Computed values

Li6NpO6 in R-3m by r2SCAN → sizes of spin moments (with spin-orbit coupling, Np) 0.95 μB
Ni3Rh3Pt2 intermetallic in Pmmm by r2SCAN → sizes of spin moments (with spin-orbit coupling, Ni) 0.95 μB, sizes of spin moments (with spin-orbit coupling, Rh) 0.77 μB, sizes of spin moments (with spin-orbit coupling, Pt) 0.36 μB, net spin moment (with spin-orbit coupling) 5.55 μB per formula unit
potassium yttrium uranium selenide K2YUSe4 in P2/m by r2SCAN+rVV10 → sizes of spin moments (with spin-orbit coupling, U) 2.53 μB
Ni2Pt3Zn4 intermetallic in C2/m by r2SCAN → sizes of spin moments (with spin-orbit coupling, Ni) 0.18 μB
VFe2Pt6 intermetallic in Fmmm by r2SCAN → sizes of spin moments (with spin-orbit coupling, V) 1.51 μB, sizes of spin moments (with spin-orbit coupling, Fe) 3.29 μB, sizes of spin moments (with spin-orbit coupling, Pt) 0.24 μB, net spin moment (with spin-orbit coupling) 6.08 μB per formula unit
nickel palladium platinum antimonide NiPd2Pt7Sb2 in Cmmm by r2SCAN → sizes of spin moments (with spin-orbit coupling, Ni) 1.11 μB
CoGeO6Te in P-31c by r2SCAN+U → sizes of spin moments (with spin-orbit coupling, Co) 2.68 μB
MnPt3 intermetallic in P63/mmc by r2SCAN → sizes of spin moments (with spin-orbit coupling, Mn) 4.07 μB, sizes of spin moments (with spin-orbit coupling, Pt) 0.22 μB, net spin moment (with spin-orbit coupling) 4.71 μB per formula unit
Rb2SrPaSe4 in P2/m by r2SCAN+rVV10 → sizes of spin moments (with spin-orbit coupling, Pa) 0.90 μB
Ni3Ru2Pt4 in C2/m by r2SCAN → sizes of spin moments (with spin-orbit coupling, Ni) 0.72 μB, sizes of spin moments (with spin-orbit coupling, Ru) 0.88 μB, sizes of spin moments (with spin-orbit coupling, Pt) 0.16 μB, net spin moment (with spin-orbit coupling) 4.42 μB per formula unit
Cs2SrPuCl6 in Pmmn by r2SCAN+U → sizes of spin moments (with spin-orbit coupling, Pu) 5.30 μB, net spin moment (with spin-orbit coupling) 5.87 μB per formula unit
La2MnPd3Sn4 intermetallic in P-4m2 by r2SCAN → sizes of spin moments (with spin-orbit coupling, Mn) 4.06 μB